crystal	space group	case	method	remark	magnetic moment [μB/atom]	experimental value
Cu2NiSnS4	No. 82	(001) biaxial strain, ε_∥ = -2.25%, ε_⊥ = 0	DFT-PBE	-	0.0	-
RbFeCl3	No. 194	biaxial ε_∥ = +2%, (0001) plane	DFT (r2SCAN)	-	0.8	-
Fe7CoPdNi5	No. 99	biaxial ε_∥ = -1.5%, (001) plane	WC	-	1.6	-
BiFeO2S	No. 99	-	hybrid DFT (HSE06)	-	0.0	-
V2SSe3	No. 156	-	vdW-DF-C09	-	0.2	-
Eu4Sc7Ru4	No. 225	-	PBE+U	-	1.9	-
L12 PtNi3	No. 221	under 4 GPa pressure	DFT-PBE	-	0.6	PtNi3 (Cu3Au type, Pm-3m) at ambient pressure: saturation moment per atom = 0.415 μB (0 K, ordered state)
half-Heusler IrMnSb	F-43m	+2.25% biaxial strain in the (111) plane	DFT-PBE	-	1.1	unstrained IrMnSb (C1_b half-Heusler, F-43m): saturation moment per atom = 1.27 μB
HfVTi2O8	No. 65	-0.8% strain applied along the [100] axis	DFT-PBEsol	-	0.1	-
FeGeSi	No. 69	biaxial ε_∥ = -1.5%, (001) plane	DFT (LDA)	-	0.0	-
Mn3InC	Pm-3m	-	DFT (r2SCAN)	-	1.7	-
Cs2Mn3PbF12	No. 166	-	PBE+U	-	0.7	-
MgMnS2	No. 12	-	hybrid DFT (HSE06)	-	0.0	-
ScZr2V	No. 25	-	DFT-PBEsol	-	0.3	-
Li3Cr4O8	No. 166	-	PBE+U	-	0.7	-
CoVS2Se2	P-6m2	-	PBE+D3(BJ)	-	0.1	-
CrTiCN	R3m	-2% biaxial strain in the (0001) plane	DFT-PBEsol	not the ground state	0.2	-
Mn4Ag3O8	No. 59	-	DFT (r2SCAN)	-	1.0	-
La2CoO4	I4/mmm	on the lattice of Nd2CoO4	DFT-PBE	-	0.2	-
CoNi2Cu2	No. 160	biaxial ε_∥ = +0.5%, (0001) plane	DFT-PBE	-	0.5	-
PtNi	No. 164	-	DFT-PBE	-	0.5	PtNi (disordered, Fm-3m): saturation moment per atom = 0.25 μB (disordered, vibrating sample magnetometer)
IrPtCo2Cu2	No. 156	+0.5% strain applied along the [0001] axis	DFT (LDA)	-	0.6	-
Mn2PtGa	Pmmm	+2% uniaxial strain along [010], other dimensions held	DFT-PBEsol	-	0.0	-
NaLaVO4	No. 129	-	PBE+U	-	0.0	-
SrMnSi2	No. 139	under 4 GPa pressure	DFT-PBE	-	0.5	-
CdNi3O4	No. 221	+0.5% strain applied along the [111] axis	DFT-PBEsol	doubtful	0.2	-
BaSrMnWO6	No. 216	under 12 GPa pressure	DFT-PBEsol	doubtful: the run may have ended in a false, metastable or unconverged electronic or spin state	0.3	-
H2FeO2	-	sheet, isotropic in-plane strain of +1%	WC	-	0.8	-
double perovskite Ca2CoReO6	-	-	PBE+U	-	0.2	-
HfCo2	No. 227	-	DFT (r2SCAN)	doubtful	0.7	-
KCo2Mg9	P6/mmm	-	DFT (LDA)	-	0.0	-
Mn3FePd3Ni	No. 44	-	DFT (r2SCAN)	not the ground state	2.1	-